DFT results

We ran DFT (PBE) on the (11-20) surface plane of NiAs-type chromium antimonide (thickness t = 3.9 Å) and found that its magnetic moment is 1.5 μB/atom.
When Mo3CrN4 (space group P-6m2, #187) is calculated with DFT (PBE) (remark: doubtful), the cell parameter a is 2.818 Å, the lattice parameter c is 11.18 Å, the mass density is 8.554 g/cm3, the mean distance to the closest neighbouring atom is 2.115 Å and the minimum atomic pair distance r_min is 2.059 Å.
When a (0001) film of ordered In0.25Al0.75 (thickness: approx. 8 Å) is calculated with RPBE (remark: doubtful), the near-Fermi-level density of states (DOS, window half-width ≈ 0.2 eV) is 0.526 states/eV per atom.
We ran DFT (PBEsol) on the (010) surface plane of ordered PtGe0.5Si0.5 (space group P21/m, #11) (thickness t = 3.6 Å) (remark: doubtful) and found that its density of states at the Fermi energy is 0.754 states/eV per atom.
We ran DFT (PBEsol) on ordered Sc0.25In0.5Al0.25N (space group Cm, #8) (remark: without LO-TO splitting) and found that its highest-frequency Γ mode without LO–TO splitting is 645 cm^-1.
We ran HSE06+D3(BJ) on the (10-10) surface of wurtzite InSb (space group P63mc) (4.0 Å film) and found that its IP is 5.2 eV. In the lab, InSb (F-43m) shows an ionisation energy of 4.9 eV.
When the (100) surface plane of PtCuAl2 (space group P21, #4) (thickness t = 9.5 Å) is calculated with DFT (PBEsol), the workfunction is 4.6 eV.
When zinc rhodium oxide (ZnRh2O4) (space group Fd-3m, #227) is calculated with DFT (PBE) (remark: doubtful), the static εr is 13.
We ran r2SCAN+D3(BJ) on a sheet of SnSSe (space group P3m1, #156) (3 ML) (remark: doubtful) and found that its IP is 6.2 eV.
We ran DFT (PBEsol) on the (010) surface of CoV2Se4 (space group C2/m) (5.0 Å film) and found that its mean distance to the closest neighbouring atom is 2.324 Å, its vertical distance between the film's topmost and bottommost nuclei is 3.969 Å and its minimum atomic pair distance r_min is 2.217 Å.
We ran HSE06 hybrid DFT on a neutral vacancy on the aluminum sublattice in AlInO3 (space group R3c, #161) (supercell of 40 atoms) and found that its calculated maximum bandgap in the neighbourhood of the Fermi energy is 3.141 eV, its calculated E_LUMO − E_HOMO is 0.336 eV, its net spin magnetization integrated over the cell is 3 Bohr magnetons and its maximum spin magnetic moment on a single atom is 0.510 Bohr magnetons.
We ran HSE06 hybrid DFT on the (110) surface of zinc-blende AlAs (space group F-43m) (12.0 Å film) and found that its IP is 5.8 eV. Experiment gives AlAs (F-43m) an ionisation energy of 6 eV.
We ran DFT (PBEsol) on neutral interstitial hydrogen in cubic scandium nitride (32-site supercell, μ_Sc at the Sc-rich limit) and found that its formation energy is 0.7 eV.
We ran PET-OMat-S (machine-learned potential) on the (100) surface plane of NiCu2 (space group Immm, #71) (thickness t = 6.2 Å) and found that its surface energy per unit area is 2.0 J/m2.
We ran HSE06@PBE on a neutral sulfur-on-gallium antisite defect in a sheet of gallium(II) sulfide (GaS) (supercell of 36 atoms) (remark: doubtful) and found that its CBM depth below vacuum is 5.6 eV.
When N substituting for O (next to 2 Ge and 1 Hf) in HfGe2SiO8 (space group Cmmm) (12.5% N) is calculated with DFT (PBEsol), the cell parameter a is 6.281 Å, the lattice parameter b is 6.557 Å, the lattice parameter c is 5.866 Å, the mean dopant–neighbour distance over the 3 closest atoms is 2.011 Å and the change in average atomic volume is 3.255 %.
When selenium incorporated on the sulfur sublattice in pyrite-type copper disulfide (12.5% Se-doped) is calculated with DFT (PBEsol), the near-Fermi-level density of states (DOS, window half-width ≈ 0.4 eV) is 0.520 states/eV per atom.
When CrMnSe2 (space group P-3m1, #164) is calculated with PET-OMat-S (machine-learned potential) (remark: not the ground state), the softest optical mode frequency at q = 0 (negative if unstable) is 125.8 cm^-1.
When the (010) surface of In2AlP2Sb (space group Imm2) (8.6 Å film) is calculated with r2SCAN meta-GGA, the IP is 4.8 eV.
When a (0001) film of silicon nitride (Si3N4) (about 7 Å thick, with phosphorus in place of the outermost nitrogen) is calculated with DFT (PBEsol), the CBM depth below vacuum is 4.3 eV.
We ran DFT (PBE) on a neutral H interstitial in W2B (space group I4/mcm) (under -2% of biaxial strain in the (001) plane, 24-atom cell) and found that its near-Fermi-level density of states (DOS, window half-width ≈ 0.4 eV) is 0.524 states/eV per atom.
We ran r2SCAN meta-GGA on bismuth incorporated on the germanium sublattice (site 1 of 2) in ordered Sn0.25Ge0.75Se2 (space group P-4, #81) (1 of 6 replaced) (remark: doubtful: it includes the strain energy of another functional's geometry) and found that its substitution energy is 1.2 eV.
We ran r2SCAN+D3(BJ) on a sheet of Ga2TeSe (space group P63mc) (4 layers) (remark: doubtful) and found that its IP is 5.7 eV.
We ran PBE+D3(BJ) on a sheet of TiSnSSe3 (space group Pm, #6) (1 ML) and found that its mean distance to the closest neighbouring atom is 2.540 Å, its geometric thickness (center to center of the outermost atoms) is 3.180 Å, its cell parameter a is 3.564 Å and its lattice parameter b is 6.520 Å.
When Sc2GaN3 (space group Cmc21, #36) is calculated with r2SCAN meta-GGA, the mean atomic volume is 13 A^3/atom.
When the (101) surface plane of ThCr2Si2-type SrCo2P2 (space group I4/mmm, #139) (thickness t = 3.5 Å) is calculated with DFT (PBE) (remark: doubtful), the near-Fermi-level density of states (DOS, window half-width ≈ 0.2 eV) is 0.659 states/eV per atom and the spin polarization P close to the Fermi level is -46.00 %.
We ran DFT (PBE) on a neutral vacancy on the carbon sublattice (site 3 of 3) in Hf2Ti2C3N (space group R3m, #160) (32-atom cell, chemical potentials of the pure elements) (remark: doubtful: it includes the strain energy of another functional's geometry) and found that its formation energy is 1.5 eV.
We ran DFT (PBE) on the (001) surface plane of β-TaNO (space group P21/c, #14) (thickness t = 10.3 Å) and found that its IP is 6.9 eV.
When the (110) surface of CoRhAl2 (space group P4/mmm) (4.2 Å film) is calculated with r2SCAN+rVV10 (remark: doubtful), the workfunction is 4.7 eV.
When the (010) surface plane of FeB-type titanium monoboride (thickness t = 7.6 Å) is calculated with DFT (PBE) (remark: doubtful: it includes the strain energy of another functional's geometry), the surface energy per unit area is 3.2 J/m2.
When Cl substituting for Se in 2H-WSe2 (space group P63/mmc) (1 in 16) is calculated with MS2 (remark: doubtful: the cell may not be fully relaxed), the net spin magnetization integrated over the cell is 0.023 Bohr magnetons and the maximum spin magnetic moment on a single atom is 0.005 Bohr magnetons.
We ran DFT (PBE) on zinc incorporated on the silicon sublattice (next to 2 Ge, 3 Si and 5 W) in ordered W0.75Mo0.25Ge0.5Si1.5 (space group Imm2, #44) (8.33% Zn-doped) and found that its near-Fermi-level density of states (DOS, window half-width ≈ 0.4 eV) is 0.252 states/eV per atom.